Computed values

Crystal; System; Method; Remark; Result
interfacial W in the Ru(0001)/N-TiN(111) coincidence interface (N-terminated TiN); one solute per 1.01 nm² of interface, lattice-matched at 16:13 surface cells with a 13.9° twist, mismatch strain of 0.3% and 0.3% taken up by TiN; r2SCAN; "not checked against measurements; an idealized interface, with no sites tried inside the TiN"; ΔE_seg^s, bulk Ru substitutional site → TiN fracture surface (negative if segregation is favored) -0.22 eV
Cl segregated at the Σ7 (21-30)[0001] symmetric tilt grain boundary in hcp Ru; A = 0.61 nm² per solute; r2SCAN; "not checked against measurements; the host has moments that may be an artifact"; free-surface segregation energy, ΔE_seg^FS, relative to substitutional solute in bulk Ru, for the lowest-energy site on either fracture surface (negative = segregation favored) -6.72 eV